DFT results

| Compound | Space group | Method | Remark | Result |
|---|---|---|---|---|
| B19 WIr | #51 | r2SCAN | - | upper limit of the phonon spectrum 212 cm-1; mean phonon frequency 149 cm-1; θD (from mean phonon frequency) 285 K; largest frequency gap in the phonon band structure 0 cm-1; ZPVE 27.6 meV atom⁻¹; gravimetric heat capacity at constant volume (298 K) 0.127 J/g·K |
| BaSrMnS3 | Pnma | r2SCAN+rVV10 | - | upper limit of the phonon spectrum 324 cm-1; mean phonon frequency 168 cm-1; θD (from mean phonon frequency) 322 K; largest frequency gap in the phonon band structure 8 cm-1; ZPVE 31.2 meV atom⁻¹; gravimetric heat capacity at constant volume (298 K) 0.373 J/g·K |
| barium gallate | #36 | r2SCAN | - | upper limit of the phonon spectrum 834 cm-1; zone-center wavenumber νLO of the highest longitudinal mode 834 cm-1; mean phonon frequency 333 cm-1; θD (from mean phonon frequency) 639 K; largest frequency gap in the phonon band structure 64 cm-1; ZPVE 62.0 meV atom⁻¹ |
| ZnNiF4 | #2 | r2SCAN+U | - | upper limit of the phonon spectrum 609 cm-1; zone-center wavenumber νLO of the highest longitudinal mode 609 cm-1; mean phonon frequency 268 cm-1; θD (from mean phonon frequency) 514 K; largest frequency gap in the phonon band structure 44 cm-1; ZPVE 49.9 meV atom⁻¹ |
| β-Gd2B4O9 | - | r2SCAN | - | upper limit of the phonon spectrum 1419 cm-1; zone-center wavenumber νLO of the highest longitudinal mode 1419 cm-1; mean phonon frequency 578 cm-1; θD (from mean phonon frequency) 1109 K; largest frequency gap in the phonon band structure 41 cm-1; ZPVE 107.5 meV atom⁻¹ |
| Y2VO5 | #15 | r2SCAN+U | - | upper limit of the phonon spectrum 867 cm-1; zone-center wavenumber νLO of the highest longitudinal mode 859 cm-1; mean phonon frequency 344 cm-1; θD (from mean phonon frequency) 660 K; largest frequency gap in the phonon band structure 26 cm-1; ZPVE 64.0 meV atom⁻¹ |
| BaPtTe | #194 | r2SCAN+rVV10 | may be too low, without LO-TO splitting | upper limit of the phonon spectrum 173 cm-1 |
| pyrochlore Hg2Ni2OF6 | - | r2SCAN+U | - | upper limit of the phonon spectrum 537 cm-1; mean phonon frequency 254 cm-1; θD (from mean phonon frequency) 486 K; largest frequency gap in the phonon band structure 0 cm-1; ZPVE 47.2 meV atom⁻¹; gravimetric heat capacity at constant volume (298 K) 0.365 J/g·K |
| Cr(SeO3)F | #2 | r2SCAN+U | - | upper limit of the phonon spectrum 959 cm-1; zone-center wavenumber νLO of the highest longitudinal mode 955 cm-1; mean phonon frequency 373 cm-1; θD (from mean phonon frequency) 716 K; largest frequency gap in the phonon band structure 45 cm-1; ZPVE 69.4 meV atom⁻¹ |
| Ag2MgSiS4 | I-42m | r2SCAN | - | upper limit of the phonon spectrum 544 cm-1; zone-center wavenumber νLO of the highest longitudinal mode 543 cm-1; mean phonon frequency 224 cm-1; θD (from mean phonon frequency) 429 K; largest frequency gap in the phonon band structure 81 cm-1; ZPVE 41.6 meV atom⁻¹ |
| Ba2MnNbO6 | C2/c | r2SCAN+U | - | upper limit of the phonon spectrum 776 cm-1; mean phonon frequency 305 cm-1; θD (from mean phonon frequency) 585 K; largest frequency gap in the phonon band structure 49 cm-1; ZPVE 56.7 meV atom⁻¹; gravimetric heat capacity at constant volume (298 K) 0.393 J/g·K |
| Ba2InSbO | #11 | r2SCAN+rVV10 | - | upper limit of the phonon spectrum 432 cm-1; zone-center wavenumber νLO of the highest longitudinal mode 432 cm-1; mean phonon frequency 136 cm-1; θD (from mean phonon frequency) 260 K; largest frequency gap in the phonon band structure 81 cm-1; ZPVE 25.2 meV atom⁻¹ |